DFT results

With r²SCAN, we obtain for Ba3Co2Sn7 [Cmmm] an average QTAIM charge of Ba of 1.17 e, an average QTAIM charge of Co of -0.32 e and an average QTAIM charge of Sn of -0.41 e.

Calculations on CsRbTiSe2S [C2/m] with HSE06 yield a calculated Eg^dir of 2.27 eV and a calculated SOC-corrected band gap of 2.23 eV.

Calculations on WTiC2 [No. 166] with r²SCAN yield an unscreened Drude plasma energy of 5.65 eV, a minimum unscreened ħω_p over polarizations of 4.90 eV, a plasmonic quality factor −ε1/ε2 at 633 nm of 0.14, a fraction of incident sunlight absorbed by an opaque specimen of 40 %, a visible light transmittance of a 10 nm film of 37 % and a width of the hyperbolic frequency range of 0.00 eV.

With r²SCAN, we obtain for Ru2MgSr3O9 [No. 14] an atomic volume of 12.2 Å^3/atom.

With r²SCAN, we obtain for In9Zn2Ba3 [No. 71] a B0 of 38 GPa.

With r²SCAN, we obtain for KGaPO4F [No. 33] a mean Bader atomic volume of potassium of 19.5 Å3, a mean Bader atomic volume of gallium of 6.7 Å3, a mean Bader atomic volume of phosphorus of 2.8 Å3, a mean Bader atomic volume of oxygen of 15.2 Å3 and a mean Bader atomic volume of fluorine of 13.0 Å3.

Calculations on rosickyite (S) with r²SCAN+rVV10 shifted to the HSE06 gap yield a direct absorption edge (α = 1 μm⁻¹) of 3.49 eV, a calculated absorption onset relative to the band gap of 0.38 eV, a direct absorption edge (α = 10 μm⁻¹) of 3.83 eV, an absorption coefficient at 589 nm from direct transitions of 0.00 per μm and a theoretical maximum power conversion efficiency of a 0.5 μm thick solar cell from direct absorption of 1.5 %.

With r²SCAN, we obtain for PdIr2Y3 [No. 123] a Vzz at the Pd nucleus of -1.09 ×10²¹ V/m², an asymmetry parameter η of the Pd EFG tensor of 0.00, a Pd NQCC (absolute value) of 17.4 MHz and a highest-frequency Pd NQR line of 5.21 MHz.